Simulation summary

At the DFT (r2SCAN) level, an O atom (bonded to 2 In and 2 Zn; 3.37 Å from the defect) at an O vacancy (charge +2; the missing O was bonded to 2 In and 1 Zn; nearest metals Zn at 2.1 Å, In at 2.4 Å, In at 2.8 Å, Zn at 3.1 Å and Zn at 3.1 Å) in amorphous In-Ga-Zn oxide (In:Ga:Zn = 2:1:3) (remark: such values missed their lab check; a learned potential made the glass; includes a lasting rearrangement of the glass) shows a NQCC C_Q for ¹⁷O of -2.85 MHz and a ηQ of 0.75. According to LAK on r2SCAN geometries, an O atom (bonded to 3 Ga; 2.96 Å from the defect) at an O vacancy with one H 2.5 Å away (charge +1; as H on metal; the missing O was bonded to 3 Ga; the metals nearest to the vacant site are Ga at 1.8 Å, Ga at 2.2 Å, Ga at 2.3 Å, Zn at 2.8 Å and Ga at 3.1 Å) in amorphous In-Ga-Zn oxide (In:Ga:Zn = 1:4:1) (remark: such values missed their lab check; a learned potential made the glass) has a NQCC C_Q for ¹⁷O of 5.97 MHz. At the HSE06 on r2SCAN geometries level, an O atom (bonded to 2 Ga and 2 Zn; to 2 Ga and 1 Zn without the defect; 2.37 Å from the defect) at an O vacancy (charge +2; the missing O was bonded to 2 Ga and 1 Zn; nearest metals Zn at 1.6 Å, Ga at 2.2 Å, Ga at 2.6 Å, Zn at 3.2 Å and Ga at 3.3 Å) in amorphous oxide of Ga and Zn in the atomic ratio 1:1 (remark: such values missed their lab check; a learned potential made the glass; includes a lasting rearrangement of the glass) shows a NQCC C_Q for ¹⁷O of 3.57 MHz. At the DFT (r2SCAN) level, an O atom (bonded to 1 In and 2 Ga; 2.51 Å from the defect) at interstitial H (charge -1; as H on metal; nearest metals Ga at 1.6 Å, Ga at 2.0 Å, Ga at 2.9 Å, Ga at 3.0 Å and In at 3.1 Å) in amorphous In-Ga oxide (In:Ga = 1:2) (remark: such values missed their lab check; a learned potential made the glass; usually not the lowest form at this charge) shows a NQCC C_Q for ¹⁷O of 5.30 MHz and a ηQ of 0.29. At the LAK on r2SCAN geometries level, an O atom (bonded to 3 Ga; 2.96 Å from the defect) at an O vacancy holding one H (charge -1; as H on metal; the missing O was bonded to 3 Ga; nearest metals Ga at 1.8 Å, Ga at 1.8 Å, Ga at 1.9 Å, Zn at 3.6 Å and Ga at 3.6 Å) in amorphous oxide of Ga and Zn in the atomic ratio 5:1 (remark: such values missed their lab check; a learned potential made the glass; metals trap two of the electrons) shows a NQCC C_Q for ¹⁷O of 4.97 MHz. According to HSE06 on r2SCAN geometries, an O atom (bonded to 1 In and 2 Ga at 1.79 to 2.10 Å) in amorphous oxide of In and Ga in the atomic ratio 1:5 (defect-free, quenched sample 6) (remark: such values missed their lab check; a learned potential made the glass) has a NQCC C_Q for ¹⁷O of 4.99 MHz. At the DFT (r2SCAN) level, an O atom (bonded to 2 In and 2 Zn; 3.21 Å from the defect) at an O vacancy holding one H (charge -1; as H on metal; the missing O was bonded to 1 In and 3 Zn; nearest metals Zn at 1.9 Å, Zn at 2.1 Å, Zn at 2.1 Å, In at 2.2 Å and Zn at 3.1 Å) in amorphous oxide of In and Zn in the atomic ratio 1:3 (remark: such values missed their lab check; a learned potential made the glass; it may ionize in a larger cell; metals trap two of the electrons, and in HSE06 such forms are almost never as stable as charge +1) shows a NQCC C_Q for ¹⁷O of 3.19 MHz and a ηQ of 0.52. At the DFT (r2SCAN) level, an O atom (bonded to 3 In at 2.01 to 2.03 Å) in amorphous oxide of In and Ga in the atomic ratio 2:1 (defect-free, quenched sample 6) (remark: such values missed their lab check; a learned potential made the glass) shows a NQCC C_Q for ¹⁷O of 5.33 MHz and a ηQ of 0.36.